| Formula | Symmetry | Theory | Near-Fermi-level density of states (DOS, window half-width ≈ 0.4 eV) [states/eV per atom] |
|---|---|---|---|
| tetragonal Ti-Mo-W-Co compound Ti6MoWCo4 | I4/mmm | SCAN | 0.878 |